DFT results

the aqueous cleavage of the Si-Ge bond of Si(GeH3)(OH)2-GeH3 (a cluster model of SiGe) by NH2O⁻, 3 further explicit waters, etchant at 1 mol/L, associative path by ωB97M-V/SMD//B3LYP-D4 (remark: this method missed its lab check) => electronic energy of the product complex relative to the separated reactants -162.9 kJ/mol
amorphous oxide of In and Zn in the atomic ratio 1:3, O atom (bonded to 2 In and 2 Zn; 3.20 Å from the defect) at an O vacancy (charge +2; the missing O was bonded to 2 In and 1 Zn; nearest metals In at 2.3 Å, Zn at 2.3 Å, In at 2.7 Å, Zn at 2.8 Å and Zn at 2.9 Å) by HSE06 on r²SCAN geometries (remark: such values missed their lab check; a learned potential made the glass) => quadrupole coupling C_Q of ¹⁷O 2.16 MHz
ZrO2:(In,Ta) in the polar Pca2₁ phase, on 6.25% and 6.25% of cation sites respectively, no applied stress, one quasirandom Zr28In2Ta2O64 supercell, single-domain homogeneous reversal by way of the T phase (P4_2/nmc) by r²SCAN+rVV10 (remark: this method missed its lab check; real films switch at far lower fields) => intrinsic coercive field from the path's steepest slope (forward) 10.0 MV/cm, intrinsic coercive field from the path's steepest slope (backward) 11.4 MV/cm
the gas-phase dissociation PdF2⁻ → PdF + F⁻ by ωB97M-V//ωB97X-D3(BJ) (remark: not checked against measurements) => dissociation energy at 0 K 3.13 eV